DFT results

When Y2Mo3O12 in Pba2 is calculated with r²SCAN with HSE06 band edges, the p-type pinning level above the valence band edge is 1.80 eV.
When NdSBr (100) in P21/c (terminated by Br over Nd, from the bulk band edges) is calculated with r²SCAN+rVV10 (remark: 4f levels left out), the E_vac − E_VBM is 6.60 eV.
We ran DD-RSH-CAM on Sb vacancy in ScGeSbO6 in P42nm and found that its ε(4-/5-) − E_v is 3.84 eV and its E_c − ε(4-/5-) is 1.26 eV.
When an oxygen vacancy in BiAuO3 in Pnma (Wyckoff position 8d at (0.12, 0.55, 0.69)) is calculated with r²SCAN+rVV10 with HSE06 band edges (remark: further charges may be stable), the ε(+/0) − E_v is 0.84 eV and the E_c − ε(+/0) is 1.18 eV.
When nitrogen replacing sulfur in nowackiite (Cu6Zn3As4S12) (9b position, fractional coordinates 0.11, 0.36, 0.74) is calculated with r²SCAN with HSE06 band edges, the ε(0/-) − E_v is 0.07 eV and the E_c − ε(0/-) is 1.57 eV.
When Mg5ZnO6 (111) in C2/m (terminated by Mg2O2 over MgZnO2) is calculated with r²SCAN, the offset of occupied surface levels above the VB edge is 0.13 eV, the unoccupied surface-state position below the conduction band edge is 1.06 eV and the mean tensile surface stress (τ_11 + τ_22)/2 is 1.7 N/m.
We ran r²SCAN on SrZn11 (110) in I41/amd (terminated by 2 Zn over 2 Zn and 2 Zn) and found that its work function Φ is 4.10 eV.
We ran r²SCAN+rVV10 on the (011) surface of Ga4BiAs3 in Amm2 (ending in half a plane of Ga over Ga and 2 As and, on the other side, ending in half a plane of Ga over BiAs) and found that its average surface energy of the two slab faces is 0.81 J/m² and its mean surface stress (f_xx + f_yy)/2 (tension positive) is 1.2 N/m.
When Al migration by the interstitial mechanism in CaF2 (fluorite-type, charge +1) is calculated with r²SCAN (remark: this method missed its lab check), the three-dimensional diffusion barrier is 1.12 eV.
We ran r²SCAN on YNiAl4 (010) in Cmcm (terminated by half a layer of Al over Al) and found that its work function Φ is 4.09 eV.
When CaGa2O4 (001) in P21/c (terminated by 2 O over O, O, Ga, Ga, CaGa and Ga, from the bulk band edges) is calculated with HSE06, the EA is 3.54 eV.
We ran HSE06 on an indium vacancy adjacent to tin replacing indium in bixbyite In2O3 in Ia-3 and found that its pair binding energy (positive if bound) for Fermi energy at the conduction band edge is 1.21 eV and its pair binding energy (positive if bound) for neutral defects is 1.14 eV.